Simulation summary

## Ru in P63/mmc, ordered alloy with Pd on 1 of 16 Ru sites, neutral Ru15Pd cell of symmetry P-6m2, in tension along [0001], other stresses relaxed
r2SCAN meta-GGA results
remark: run without spin, though a magnetic state lies lower at the highest stress
lateral strain ε_lat normal to the plane containing the load axis and [2-1-10] at 1% longitudinal tensile strain: -0.2 %
lateral strain ε_lat normal to the plane containing the load axis and [2-1-10] at 2.5% longitudinal tensile strain: -0.5 %
lateral strain ε_lat normal to the plane containing the load axis and [2-1-10] at 5% longitudinal tensile strain: -1.0 %
lateral strain ε_lat normal to the plane containing the load axis and [2-1-10] at 7.5% longitudinal tensile strain: -1.4 %
lateral strain ε_lat normal to the plane containing the load axis and [2-1-10] at 8.8% longitudinal tensile strain: -1.6 %
lateral strain ε_lat normal to the plane containing the load axis and [2-1-10] at 10% longitudinal tensile strain: -1.9 %

## non-polar orthorhombic (Pbcn) HfO2 with La on 6.25% of the cation sites and compensating vacancies on 1.56% of the O sites, with the dopants filling adjacent cation planes in turn, normal to the polar phase's b axis, stress-free, Hf30La2O63 cell
r2SCAN meta-GGA results
remark: not checked against measurements
shortest lattice parameter of the pseudocubic cell: 4.954 Å
pseudocubic lattice parameter bpc, with apc ≤ bpc ≤ cpc: 5.240 Å
largest of the three pseudocubic cell lengths: 5.713 Å

## amorphous In-Ga-Zn oxide (In:Ga:Zn = 3:2:1), In atom (neighbours O at 2.14, 2.15, 2.16, 2.20, 2.45 and 2.51 Å; nearest metal In at 3.17 Å; 2.19 Å from the defect) at an O vacancy (charge +2; the missing O was bonded to 2 In, 1 Ga and 1 Zn; nearest metals Ga at 2.0 Å, In at 2.1 Å, Zn at 2.2 Å, In at 2.2 Å and In at 3.4 Å)
r2SCAN meta-GGA results
remark: such values missed their lab check, which had only other elements; a learned potential made the glass
¹¹⁵In quadrupolar coupling constant C_Q: -183 MHz
asymmetry parameter of the nuclear quadrupole interaction: 0.84

## α-cristobalite SiO2(101) with 4.9 single silanols per nm², band of the O-H stretch of weakly hydrogen-bonded OH bonded to Si (the lower in wavenumber of 2 such; one mode per cell) at the reacting site before the step Hf-O-H* + AlMe3 → Hf-O-AlMe2* + CH4 (earlier: HfCl4 binds at O-H and loses Cl as HCl, then H2O replaces the grafted group's Cl with OH, releasing HCl (three times)), 1.6 nm² cell
rev-vdW-DF2 results
remark: such values missed their lab check in r2SCAN+rVV10
vibrational frequency in the harmonic approximation: 3530 1/cm

## monoclinic HfO2, Lu(Hf)–Ti(Hf) pair, charge +1, spin 1, about C1 symmetry, nucleus: O with 3 Hf at 2.03 to 2.16 Å, 4.04 Å from the atom with the most spin
HSE06 hybrid DFT results
¹⁷O HFC principal value Aii (lowest in magnitude): -0.29 MHz
¹⁷O principal hyperfine coupling constant (middle by magnitude): -0.99 MHz
principal component of A(¹⁷O) with the largest absolute value: -18.5 MHz
core spin-polarisation contribution to A_iso(¹⁷O): 5.18 MHz

## AlN(10-10), with one F on each top Al and one H on each top N, C atom (bonded to 3 H and N; one of 8 alike) of intact adsorbed Hf(NMe2)4, surface coverage 1.08 nm⁻²
HSE06 ΔSCF on r²SCAN+rVV10 geometries results
remark: its lab check passed, but had no case like this
C 1s core-level binding energy (CLBE, from the surface's pre-adsorption vacuum level, aligned to one measured peak): 291.40 eV

## Si(100)-(2×1):H (one H per dimer atom), reaction Si-H* + In(acac)3 → Si-In(acac)2* + Hacac (ligand exchange on a hydrogen-ended surface), periodic cell with a 1.18 nm² cross section
HSE06-D3(BJ)//r²SCAN+rVV10 results
remark: its k-points omit Γ, so the gap may be too wide
calculated thin-slab Eg including surface states prior to reaction: 2.12 eV
E_HOMO (slab, vs. vacuum, before reaction): -5.50 eV
E_LUMO − E_vac of the slab before reaction: -3.38 eV
calculated E_LUMO − E_HOMO of the thin slab after the step (surface states counted, any volatile product removed): 2.13 eV
vacuum-referenced highest occupied level of the reacted slab once any volatile product has desorbed: -4.83 eV
post-reaction slab LUMO (vs. vacuum, any volatile product removed): -2.70 eV

## bilayer of HfSSe (Se-Hf-S from the bottom) on HfSSe (S-Hf-Se from the bottom) in AbC AbC stacking, sites labeled bottom to top, uppercase for anions and lowercase for cations
r²SCAN+rVV10 results
remark: not checked against measurements
calculated energy gap: 1.08 eV

## third intermediate in the aqueous cleavage of the W-N bond of WO2(OH)-NHWO2OH (a cluster model of the oxidised surface of a nitride of W) by HO2⁻ (keeping its O-O bond), 3 further explicit waters, etchant at 1 mol/L, a path on which the metal first binds the new group; at this point: with the bond whole and a new group other than water on the metal
B3LYP-D4/C-PCM results
W-N bond distance (bond to the leaving group): 2.215 Å

## bulk HfF4 in C2/c, etch reaction HfF4(s) + 2 iPrOH(g) → HfF2(OiPr)2(g) + 2 HF(g)
HSE06-D3(BJ)//r²SCAN+rVV10 results
remark: only r2SCAN+rVV10 has a lab check's verdict
ΔE_overall per atom removed: 3.01 eV

## hydroxyl-covered (0001) facet of hexagonal-phase La2O3 (10.0 OH/nm²), band of the O-H stretch of OH bonded to Hf and La (one mode per cell) at the reacting site after the step O-HfCl3* + H2O → O-HfCl2(OH)* + HCl (earlier: HfCl4 binds at O-H and loses Cl as HCl), lateral cell size 1.2 nm²
DFT (PBEsol) results
remark: such values missed their lab check in r2SCAN+rVV10; one of several forms of this termination; the product may have lower forms
vibrational frequency in the harmonic approximation: 3708 1/cm

## gaseous RhCp(CO)(py), name: carbonyl(cyclopentadienyl)(pyridine)rhodium
binary-encounter-Bethe (BEB) theory on G0W0 levels//ωB97X-D3(BJ) results
remark: not checked against measurements
8 eV total electron ionisation (EI) cross-section: 0.764 Å²
10 eV total electron ionisation (EI) cross-section: 2.41 Å²
12 eV total electron ionisation (EI) cross-section: 4.54 Å²
15 eV total electron ionisation (EI) cross-section: 8.53 Å²
20 eV total electron ionisation (EI) cross-section: 16.0 Å²
30 eV total electron ionisation (EI) cross-section: 26.8 Å²

## a Ga vacancy near the interface of Al2SiO5 on GaN(0001), 1.5 Å into the GaN from interface 2, the N face, (000-1), of GaN against Al2SiO5, at a site bonded to 4 N
HISS results
remark: one site in one model; shallow levels aren't counted; the defect moves or rebonds away from this site; includes a wider rearrangement of the stack
stable defect charge at EF − EV = 0, with EV that of GaN: 4 e
stable charge state at the CBM of GaN: -3 e

## alpha-Al2O3 in R-3c, no. 167, Mg(Al)–N(O) pair, global-minimum configuration found for each charge state
r2SCAN meta-GGA results
remark: the supercell may bias an open shell's anisotropy; not checked against measurements
formation energy shift per percent of tensile biaxial (001) strain, q = +1, at EF = EV: -180 meV/%
strain derivative of the defect formation energy for uniaxial stress along [100] (tensile strain positive), charge state +1, EF at the VBM, minimum over defect orientations: -93 meV/%
maximum strain derivative of the defect formation energy over orientations, uniaxial tension along [100], charge state +1, Fermi level at the VBM: -45 meV/%

## transition state of the gas-phase ligand exchange Ta(N(CH3)2)5 + SiH2Cl2 → Ta(N(CH3)2)4Cl + SiH2ClN(CH3)2, singlet PES, step 2/2
ωB97X-D3(BJ) results
distance between the Ta and N atoms whose bond is broken in the reaction: 2.36 Å
Mayer bond order for the tantalum–nitrogen bond that undergoes cleavage in the reaction: 0.35
distance between the Si and Cl atoms whose bond is broken in the reaction: 2.32 Å
Mayer bond order for the silicon–chlorine bond that undergoes cleavage in the reaction: 0.65
Ta–Cl separation for the bond created by the reaction: 2.58 Å
Ta–Cl Mayer BO (bond made in the reaction): 0.56

## gaseous OtBu, name: tert-butoxyl radical
binary-encounter-Bethe (BEB) theory on G0W0 levels//ωB97X-D3(BJ) results
remark: not checked against measurements
peak position of the electron-impact ionization cross section: 78 eV